| formula | space group | case | functional | remark | result | measured |
|---|---|---|---|---|---|---|
| ScNbB2 | Pmn21 | (100) surface, 4.7 Å film | GGA-PBE | - | specific surface energy 2.46 J/m² | - |
| Ge5Si | Imm2 | (100) surface, 8.0 Å film, hydrogen-capped | DFT-LDA | - | surface formation energy with respect to the bulk and H<sub>2</sub> molecules 0.144 J/m² | - |
| rhombohedral zirconium titanium nitride (ZrTiN<sub>2</sub>) | No. 166 | (11-20) face, 9.3 Å slab | DFT-LDA | - | vacuum work function 2.76 eV | - |
| orthorhombic CCsNS | No. 62 | (100) face, 11.9 Å slab | PBE0@PBE | - | VBM depth below vacuum 6.68 eV | - |
| α-quartz germanium dioxide | No. 154 | - | r²SCAN | - | theoretical bandgap energy 3.86 eV | band gap = 6.6 eV (hexagonal, quartz type) |
| tetragonal SnSe<sub>2</sub> (tin diselenide) | No. 122 | (110) face, 13.4 Å slab | HSE06@PBE | - | theoretical bandgap energy 2.06 eV | bulk SnSe2 (CdI2 type, P-3m1): band gap = 0.97 eV (single crystal, 300 K, indirect, forbidden transitions, optical absorption edge) |
| rhombohedral AsBiLi<sub>2</sub>O<sub>6</sub> | No. 146 | - | GGA-PBE | - | length of lattice vector a 5.248 Å; lattice constant c 14.51 Å | - |
| bcc Fe | Im-3m | - | GGA-PBEsol | - | magnetic moment 2.19 μ_B/atom | saturation moment per atom = 2.2 μB (bcc) |
| Ag (silver) | - | (0001)-oriented film, approx. thickness 7 Å, Cu instead of the outermost Ag | WC | - | electronic DOS in a window of about ±0.2 eV centered on the Fermi energy 0.350 states/eV per atom | - |
| cubic intermetallic NbMo | No. 221 | (110) face, 6.8 Å slab | GGA-PBE | - | vacuum work function 4.53 eV | - |
| Ru2GeSi | P21 | - | PET-MAD-S 1.6 (machine-learned potential) | without LO-TO splitting | top zone-centre optical mode 397 cm-1 | - |
| alpha-silicon nitride | No. 159 | point defect V<sub>N</sub><sup>0</sup> (site 4 of 4), in the nitrogen-rich limit, using a cell of 28 atoms | GGA-PBEsol | doubtful | formation enthalpy 5.80 eV | - |